First-principles data

crystal, symmetry, case, method, remark, result
one K atom on free-standing monolayer 1H-WSe2 with a vacancy of one W and three of its Se neighbours (cut from the upper face), -, where it lands from below, r²SCAN+rVV10, this method missed its lab check, Δz from the sheet mid-plane (positive upward) -3.28 angstrom
"methyl-terminated amorphous SiO2 with residual OH (2.8 Si-CH3 and 1.4 OH per nm²), a model of SiOCH", -, "reaction O-H* + SiH3Me → O-SiH2Me* + H2 (SiH3Me = methylsilane), 1.45 nm² periodic slab, gas held at 10 Pa", transition-state theory on rev-vdW-DF2//r²SCAN+rVV10, not checked against measurements; one patch of a glass that a learned potential made; the slab may have a lower form, log10(k_des/s⁻¹) of the gaseous product at 250 °C 12.6
first transition state of Hf-O bond breaking in the wet etching of HfO2 by aqueous H2PO4⁻ (cluster model Hf(OH)3-OHf(OH)3), -, "3 further explicit waters, etchant at 1 mol/L, a path on which the metal first binds the new group; at this point: Hf-O forms", B3LYP-D4/C-PCM, -, length of the Hf–O bond to the leaving group 1.987 angstrom; magnitude of the imaginary vibrational frequency 133 cm⁻¹; incipient Hf–O bond length 2.848 angstrom; angle between the forming bond and the leaving-group bond 84 °
cluster of 4 Al atoms on Pt(111), -, "most stable configuration found, no reaction with the surface", RPBE, "the same calculation in r2SCAN+rVV10 missed its lab check; a larger cell may hold a lower, longer shape; rests on an intact structure that is metastable against reacting with the surface", "−E_form per atom of the adsorbed cluster, relative to isolated adatoms (positive = stable) -0.10 eV; reaction energy for cluster(N) → cluster(N−1) + isolated adatom, all adsorbed -0.17 eV; energy per metal atom referenced to the bulk phase of the metal -1.17 eV; binding energy per atom relative to free atoms (positive = bound) 4.33 eV; dissociation energy into adsorbed 2-atom and 2-atom clusters -0.17 eV"
amorphous In-Zn oxide (In:Zn = 1:2), -, "O atom (bonded to 1 In and 3 Zn; 3.32 Å from the defect) at an O vacancy holding one H (charge +1; as H on metal; the missing O was bonded to 4 In; nearest metals In at 1.9 Å, In at 2.2 Å, In at 2.5 Å, Zn at 2.9 Å and In at 2.9 Å)", r2SCAN, such values missed their lab check; a learned potential made the glass, ¹⁷O NMR quadrupolar coupling parameter C_Q 3.80 MHz; EFG tensor asymmetry 0.50
bond-breaking step that turns adsorbed CHNH2 into adsorbed CHNH plus hydrogen adatom on Al/Ir-terminated IrAl(110), -, -, RPBE//rev-vdW-DF2, not checked against measurements, "surface reaction energy ΔE, each adsorbate in its own cell 0.02 eV"
gaseous Co(SiH3), -, name: (silyl)cobalt, ωB97M-V//ωB97X-D3(BJ), not checked against measurements; the double hybrid and the other functionals disagree, EA (vertical) 0.65 eV
clean TiO2 anatase (101), -, "etch step Br2(g) → Br (on 1 O) + Br (on 1 Ti) (Br2 breaking its Br-Br bond), simulation cell of 1.16 nm²", r²SCAN+rVV10, -, "μ⊥(products adsorbed) − μ⊥(initial surface) per cell, positive toward the vacuum -0.13 e Å"
Cl transfer from adsorbed SiClF2 to the Ni/Si-terminated NiSi(010) surface (unit cell with b < a < c) to give SiF2* and Cl*, -, -, r²SCAN+rVV10//rev-vdW-DF2, not checked against measurements, "surface reaction energy ΔE, each adsorbate in its own cell -0.53 eV"
unterminated a-InGaZnO4 slab, -, "etch step COF2(g) → COF (on 1 Ga and 1 O) + F (on 2 Zn) (COF2 breaking its C-F bond), simulation cell of 1.16 nm²", RPBE//r²SCAN+rVV10, not checked against measurements; a higher saddle may lie on the way; one patch of a glass that a learned potential made; the path starts from an adduct; the saddle covers only a later part of the step; the saddle covers only part of the step, "backward activation energy Ea,b 1.08 eV"
monoclinic (P21/c) ZrO2 where Ga and Sc occupy 3.12% and 3.12% of the cation sites and compensating vacancies occupy 1.56% of the O sites, -, "zero external stress, random alloy modelled by one Zr30GaScO63 SQS", r2SCAN, not checked against measurements, mean optical dielectric constant 4.81
the reaction Ti(cyclo[CCHCHCHCH])* → Ti* + cyclo[CCHCHCHCH]* on Si-terminated C54-TiSi2(111), -, -, rev-vdW-DF2, -, "dTS(Ti-C), breaking bond 3.35 angstrom; magnitude of the imaginary frequency at the transition state in the rigid-slab approximation 29 cm⁻¹; Q_ads^TS (Bader, net) -0.03 e; change in forward activation energy on including zero-point energy -0.07 eV"
polar o-Hf0.5Zr0.5O2 with 3.12% of the cations replaced by Sr and 1.56% of the O sites left vacant as compensation, -, "(001) layer strained biaxially by -2%, random alloy modelled by a single Zr16Hf15SrO63 SQS, no domain walls, long axis as 1 and polarization direction as 3, fluorite taken as the nonpolar reference", LDA, not checked against measurements, "effective thin-film piezoelectric coefficient d33,f (substrate-clamped, along the surface normal) -2.90 pm/V"
Ta2N, P-31m, Li on Ta's site, PBEsol on r²SCAN geometries, not checked against measurements, solution energy of Li relative to bulk Li and bulk Ta 1.04 eV
rhenium film strained to the in-plane lattice constant of monolayer WSe2, -, -, r²SCAN+rVV10, -, pseudomorphic strain of the layer relative to its own hexagonal close-packed (0001) plane (positive when stretched) 19.9 %
the reaction AlHCl* → AlCl* + H* on Al/Rh-terminated RhAl(110), -, -, r²SCAN+rVV10//rev-vdW-DF2, this method puts whole depositions too far uphill; a bond is so stretched that an adsorbate may be little more than its pieces, "surface reaction energy ΔE, each adsorbate in its own cell -0.12 eV"